Simulation summary

At the hybrid DFT (HSE06) level, B on Si's site next to a vacancy of Si in diamond cubic Si [Fd-3m] (charge -1, spin 1, about C3v symmetry, nucleus: Si with 4 Si at 2.36 to 2.37 Å, 3.99 Å from the atom with the most spin, mean of 6 alike) (remark: the isotropic part lacks core polarization) shows a ²⁹Si isotropic hyperfine coupling constant of -13.3 MHz and a silicon-29 dipolar hyperfine coupling constant (A∥ − A_iso)/2 of -2.00 MHz.